Simulation summary

Task: estimate the B3LYP-D4/C-PCM result for the first transition state in the aqueous cleavage of the Si-O bond of Si(OH)3-OSiH3 (a cluster model of SiO2) by HF with acetic acid (3 further explicit waters, etchant at 1 mol/L, its parts already together, associative path; at this point: Si-F forms).
Answer: Si-O distance (bond to the leaving group) 1.655 Å, magnitude of the imaginary frequency 162 cm-1, Si-F distance (forming bond) 2.237 Å and angle between the forming bond and the bond to the leaving group 178 degrees

Q: What does B3LYP-D4/C-PCM give for the first reaction intermediate formed when the HF₂⁻ ion cleaves the Si-O bond of Si(OSiH₃)(OH)₂-OSiH₃ (a model cluster for SiO₂) in aqueous solution (3 further explicit waters, etchant at 1 mol/L, associative path; at this point: adduct)?
A: The Si-O distance (bond to the leaving group) is 1.739 Å, the Si-F distance (new bond) is 1.794 Å and the angle between the new bond and the bond to the leaving group is 179 degrees.

Task: estimate the B3LYP-D4/C-PCM result for the second transition state in the aqueous cleavage of the Si-O bond of Si(OH)3-OSi(OH)3 (a cluster model of SiO2) by water (helped by F⁻) (3 further explicit waters, etchant at 1 mol/L, associative path; at this point: Si-O breaks and H transfer).
Answer: Si-O distance (bond to the leaving group) 1.923 Å and magnitude of the imaginary frequency 186 cm-1

Q: What does B3LYP-D4/C-PCM give for the first intermediate in the aqueous cleavage of the Si-O bond of Si(OSiH3)2(OH)-OSiH3 (a cluster model of SiO2) by water (helped by F⁻) (3 further explicit waters, etchant at 1 mol/L, associative path; at this point: adduct)?
A: The Si-O distance (bond to the leaving group) is 1.733 Å.

Task: estimate the B3LYP-D4/C-PCM result for the intermediate in the aqueous cleavage of the Si-O bond of SiH2(OSiH3)-OSiH3 (a cluster model of hydrogen silsesquioxane) by F⁻ (3 further explicit waters, etchant at 1 mol/L, associative path; at this point: adduct).
Answer: Si-O distance (bond to the leaving group) 1.806 Å, Si-F distance (new bond) 1.793 Å and angle between the new bond and the bond to the leaving group 177 degrees

Q: What does B3LYP-D4/C-PCM give for the first intermediate in the aqueous cleavage of the Si-O bond of Si(OSi(OH)3)F2-OSi(OH)3 (a cluster model of SiO2) by F⁻ (3 further explicit waters, etchant at 1 mol/L, associative path; at this point: adduct)?
A: The Si-O distance (bond to the leaving group) is 1.649 Å.

Q: What does B3LYP-D4/C-PCM give for the third transition state in the aqueous cleavage of the Si-O bond of Si(C3H7)(OH)2-OSiH3 (a cluster model of a low-k film or a silane's monolayer) by HF with H3O⁺ (3 further explicit waters, etchant at 1 mol/L, its parts already together, associative path; at this point: Si-O breaks)?
A: The Si-O distance (bond to the leaving group) is 2.276 Å and the magnitude of the imaginary frequency is 117 cm-1.

Q: What does B3LYP-D4/C-PCM give for the fourth intermediate in the aqueous cleavage of the Si-O bond of Si(NH2)2(OH)-OSiH3 (a cluster model of silicon oxynitride) by acid hydrolysis with H3O⁺ (3 further explicit waters, etchant at 1 mol/L, associative path; at this point: adduct)?
A: The Si-O distance (bond to the leaving group) is 1.711 Å.

Q: What does B3LYP-D4/C-PCM give for the second intermediate in the aqueous cleavage of the Si-O bond of SiF3-OSiH3 (a cluster model of SiO2) by F⁻ with NH4⁺ (3 further explicit waters, etchant at 1 mol/L, its parts already together, associative path; at this point: adduct)?
A: The Si-O distance (bond to the leaving group) is 1.739 Å.

Task: estimate the B3LYP-D4/C-PCM result for aqueous-phase Si(OH)₃-OSi(OH)F₂ (prior to attack on the bond marked by the dash).
Answer: Si-O distance (bond to the leaving group) 1.635 Å

Q: What does B3LYP-D4/C-PCM give for the first transition state in the aqueous cleavage of the Si-O bond of Si(OH)3-OSi(OH)3 (a cluster model of SiO2) by acid hydrolysis with H3O⁺ (2 further explicit waters, etchant at 1 mol/L, associative path; at this point: Si-O forms and H transfer)?
A: The Si-O distance (bond to the leaving group) is 1.774 Å, the magnitude of the imaginary frequency is 425 cm-1, the Si-O distance (forming bond) is 2.131 Å and the angle between the forming bond and the bond to the leaving group is 178 degrees.

Task: estimate the B3LYP-D4/C-PCM result for the first transition state in the aqueous cleavage of the Si-O bond of Si(CH3)(OH)2-OSiH3 (a cluster model of a low-k organosilicate) by NH3 (3 further explicit waters, etchant at 1 mol/L, associative path; at this point: Si-N forms).
Answer: Si-O distance (bond to the leaving group) 1.682 Å, magnitude of the imaginary frequency 65 cm-1, Si-N distance (forming bond) 2.621 Å and angle between the forming bond and the bond to the leaving group 175 degrees

Q: What does B3LYP-D4/C-PCM give for the third intermediate in the aqueous cleavage of the Si-O bond of SiF3-OPO(OH)2 (a cluster model of phosphosilicate glass) by HF (3 further explicit waters, etchant at 1 mol/L, associative path; at this point: adduct)?
A: The Si-O distance (bond to the leaving group) is 2.011 Å.

Task: estimate the B3LYP-D4/C-PCM result for the second intermediate in the aqueous cleavage of the Si-O bond of Si(OSiH3)(OH)2-OSiH3 (a cluster model of SiO2) by HF (2 further explicit waters, etchant at 1 mol/L, associative path; at this point: adduct).
Answer: Si-O distance (bond to the leaving group) 1.887 Å, Si-F distance (new bond) 1.702 Å and angle between the new bond and the bond to the leaving group 179 degrees

Task: estimate the B3LYP-D4/C-PCM result for the first transition state in the aqueous cleavage of the Si-O bond of Si(CH3)3-OSi(OH)3 (a cluster model of a silylated oxide or low-k film) by HF with acetic acid (3 further explicit waters, etchant at 1 mol/L, its parts already together, associative path; at this point: Si-F forms and 2 H transfers).
Answer: Si-O distance (bond to the leaving group) 1.897 Å, magnitude of the imaginary frequency 300 cm-1, Si-F distance (forming bond) 1.945 Å and angle between the forming bond and the bond to the leaving group 177 degrees

Q: What does ωB97X-D3(BJ) give for the gas-phase protolysis Si(CH3)3(N(CH3)2) + CH3OH → Si(CH3)3(OCH3) + HN(CH3)2?
A: The Si-O distance (new bond in the first product) is 1.66 Å, the Si-O Mayer bond order (new bond in the first product) is 1.12, the Hirshfeld charge on the Si in the first product is 0.43 e, the H-N distance (new bond in the second product) is 1.01 Å and the H-N Mayer bond order (new bond in the second product) is 0.98.